Cs4RbCuSb2 (space group R-3m), -1% uniaxial strain along [1-100]; HSE06; theoretical E_gap: 1.18 eV
C5MoSi2Ti2 (space group No. 156); HSE12s; theoretical E_gap: 0.00 eV
As2CsMg3PZn (space group No. 25), under biaxial strain of -0.5% in the (010) plane; SCAN0; theoretical E_gap: 2.62 eV
In3Rh (space group No. 136), at 8 gigapascals; LDA; theoretical E_gap: 0.00 eV
Ir2Mn (space group No. 12); HSE06 (remark: not the ground state; doubtful); theoretical E_gap: 0.00 eV
Pd6ScSn2 (space group No. 189); r2SCAN; theoretical E_gap: 0.00 eV
Ba2CaTe3 (space group No. 164); HSE06; theoretical E_gap: 2.22 eV
As2Ga2PSb (space group No. 156); HSE06; theoretical E_gap: 0.00 eV
Nb15Ti (space group No. 221), under biaxial strain of +1.6% in the (110) plane; HISS; theoretical E_gap: 0.00 eV
F6NO2P (space group No. 12), (001)-plane biaxial strain: +2%, cell clamped out of plane; HSE06+D3; theoretical E_gap: 5.64 eV
AgCu2Hf3S8 (space group No. 166); r2SCAN; theoretical E_gap: 0.00 eV
Ni5Ti (space group No. 65), under biaxial strain of +1.5% in the (001) plane; HSE06; theoretical E_gap: 0.00 eV
O3PtZn (space group No. 65); HSE06; theoretical E_gap: 1.84 eV
CMgMoNb (space group No. 164), cell parameters taken from NbMoInC; rev-vdW-DF2; theoretical E_gap: 0.00 eV
iron trigallide (space group No. 136), uniaxial strain ∥ [100]: +0.75%; PBEsol; theoretical E_gap: 0.36 eV
GaPd2Y4Zn (space group No. 166); HSE06; theoretical E_gap: 0.00 eV
Mo2V (space group No. 139); GW (G₀W₀@PBEsol); theoretical E_gap: 0.00 eV
C16H24I4CuN2 (space group No. 5); r2SCAN+D3(BJ); theoretical E_gap: 0.65 eV
Ag4S6SeTe (space group No. 1); HSE06; theoretical E_gap: 2.26 eV
Hf2Te3SCl4 (space group Cm); HSE06+D3; theoretical E_gap: 1.45 eV
ordered Cs0.5Na0.5O (space group No. 15); PBEsol; theoretical E_gap: 1.90 eV
Cd3SeTe2 (space group No. 139); PBEsol; theoretical E_gap: 0.00 eV
Be2MgTe6Zn3 (space group No. 156); GW (G₀W₀@r2SCAN); theoretical E_gap: 2.80 eV
FeIr3 (space group P63/mmc); HISS (remark: not the ground state); theoretical E_gap: 0.00 eV
Ag2CsRbSSe (space group No. 38); HSE06; theoretical E_gap: 2.64 eV
AgAu3La4 (space group No. 25); PBEsol; theoretical E_gap: 0.00 eV
AsGa4PSb2 (space group No. 38), at 1.5 gigapascals; r2SCAN; theoretical E_gap: 0.41 eV
ScB2N3 (space group Amm2); HSE06; theoretical E_gap: 1.15 eV
rock-salt barium oxide (space group No. 225), shear strain of +4.5% between the [001] and [110] directions; GLLB-SC; theoretical E_gap: 4.57 eV; vs experiment: unstrained BaO (NaCl structure, Fm-3m): band gap = 3.98 eV (2 K, direct, at X)
Ga2Hf6Pd (space group No. 189); HSE06; theoretical E_gap: 0.00 eV
Li4Sc3InTe8 (space group C2/m); MS1; theoretical E_gap: 0.22 eV
Pb3Se3TeZn (space group No. 6); GW (G₀W₀@PBEsol); theoretical E_gap: 1.36 eV